Computed values

Q: What does r2SCAN meta-GGA give for polar orthorhombic (Pca21) ZrO2 with Nb on 6.25% of the cation sites and N on 3.12% of the anion sites (stress-free, one quasi-random Zr30Nb2O62N2 cell) (remark: not checked against measurements)?
A: The mean optical permittivity is 5.24.

Q: What does harmonic transition-state theory on r2SCAN+rVV10//rev-vdW-DF2 give for C5H6(a) → C5H5(a) + H(a) on RhAl(110) (Al/Rh-terminated) (remark: the same calculation in rev-vdW-DF2 missed its lab check on barriers)?
A: The log10 of the forward rate constant in s⁻¹ (200 °C) is 4.7, the log10 of the forward rate constant in s⁻¹ (300 °C) is 6.3, the log10 of the forward rate constant in s⁻¹ (400 °C) is 7.3, the log10 of the backward rate constant in s⁻¹ (300 °C, per site at unit coverages) is 4.6 and the log10 of the reaction probability per collision from the gas (300 °C) is 0.0.

Task: estimate the transition-state theory on ωB97M-V//r2SCAN+rVV10 result for the reaction Ru(dmbd)(CO)3 → Ru(dmbd)(CO)2* + CO (Ru(dmbd)(CO)3 = tricarbonyl(2,3-dimethylbutadiene)ruthenium) at a full inhibitor layer of bis(dimethylamino)dimethylsilane (bound by SiMe2(NMe2)2 + H* → SiC4H12N* + C2H7N; 0.7 per nm²) on methyl-functionalized amorphous SiO2 (model of SiOCH) with 2.8 Si-CH3/nm² and 1.4 OH/nm² (1.45 nm² periodic slab, gas held at 10 Pa) (remark: not checked against measurements; a spectator ligand has slipped on or left its metal; from a constrained structure, not a true saddle; one patch of a glass that a learned potential made; the constraint may raise the top; the slab may have a lower form; the true top may be higher; with estimated vibrations).
Answer: log10 of the net rate per site in s⁻¹, ignoring competing reactions (150 °C) -26.5, log10 of the net rate per site in s⁻¹, ignoring competing reactions (250 °C) -21.8 and log10 of the net rate per site in s⁻¹, ignoring competing reactions (350 °C) -18.5

Q: What does r2SCAN meta-GGA give for wurtzite-structure Al0.75Sc0.25N with 16.7% of its cation sites occupied by La ((0001) film, 0% biaxial strain, Al28Sc12La8N48 SQS cell, homogeneous polarization switching via the h-BN-like structure) (remark: not checked against measurements)?
A: The switching barrier is 307.0 meV per formula unit, the energy of the reversed state relative to the start, with the dopants left in place is -7.8 meV per formula unit and the spontaneous polarization (half the charge switched along c) is 104.0 μC/cm².

Q: What does ωB97M-V//ωB97X-D3(BJ) give for the gas-phase dissociative ionization e⁻ + GaCl2(OPh) → GaCl(OPh) + Cl⁺ + 2 e⁻ (remark: not checked against measurements)?
A: The thermochemical threshold energy at 0 K is 17.14 eV.

Q: What does ωB97M-V//ωB97X-D3(BJ) give for gaseous WF3(OH)⁻ (doublet, anion of: trifluoro(hydroxo)tungsten)?
A: The electronic energy of the quartet relative to the doublet is 0.29 eV.

Q: What does LAK on r2SCAN geometries give for an O atom (bonded to 3 In and 1 Zn; 3.33 Å from the defect) at an O vacancy holding two H (charge 0; as two H on metals; the missing O was bonded to 2 In and 2 Zn; nearest metals In at 2.1 Å, Zn at 2.2 Å, Zn at 2.3 Å, In at 2.3 Å and Zn at 3.3 Å) in amorphous In-Zn oxide (In:Zn = 2:1) (remark: such values missed their lab check; a learned potential made the glass)?
A: The quadrupole coupling C_Q of ¹⁷O is 0.85 MHz.

Task: estimate the PBEsol + harmonic transition-state theory on rescaled r2SCAN geometries and vibrations result for diffusion of interstitial B in cubic Ir in No. 225 (remark: the same calculation in r2SCAN missed its lab check on diffusivities).
Answer: log10 of the diffusivity in m²/s (100 °C) -38.7, log10 of the diffusivity in m²/s (400 °C) -24.1, log10 of the diffusivity in m²/s (800 °C) -17.4, activation energy of diffusion (Arrhenius slope at 400 °C) 2.43 eV and log10 of the diffusion prefactor D0 in m²/s (400 °C) -6.0